DFT (PBEsol) gives Cd3STe2 (C2) (remark: doubtful: it relaxed to a cell whose proportions differ from the given one's by over 8%) a V/N of 27.3 Å3/atom. SCAN+rVV10 predicts that La3Ga2 (I4/mmm) (-3% biaxial strain in the (001) plane) has a V/N of 27.4 Å3/atom. hybrid DFT (HSE06) predicts that Ag6SbAsO8 (P23) has a V/N of 15.4 Å3/atom. SevenNet-l3i5 (machine-learned potential) predicts that InGa3PSb2As (Pmm2) (-3% uniaxial strain along [001]) has a V/N of 27.0 Å3/atom. DFT-LDA predicts that AlCdPSe (R3m) has a V/N of 23.2 Å3/atom. DFT (PBEsol) predicts that ZnBeTe2 (Cm) has a V/N of 24.8 Å3/atom. DFT (PBEsol) predicts that CdN6 (C2) (+2.4% uniaxial strain along [100]) has a V/N of 14.7 Å3/atom. DFT (r2SCAN) gives ReBa2H7 (Cm) a V/N of 14.4 Å3/atom.